DFT results

| Compound | System | Theory | Remark | Passivation reaction energy (negative if exothermic) exchanging atoms with N2 molecules and O2 molecules (Fermi level at mid-gap of orthorhombic HfO2) [eV] |
|---|---|---|---|---|
| O vacancy with 2 N in place of 2 O beside it near the interface of orthorhombic HfO2(100) on amorphous SiO2 | 0.7 Å into the orthorhombic HfO2 from interface 1 | HISS | one site in one model; a lower state of another sort isn't counted; involves a charge at which two N have bonded as N2 or its anion; the defect moves or rebonds away from this site; includes a wider rearrangement of the stack; not checked against measurements | 6.60 |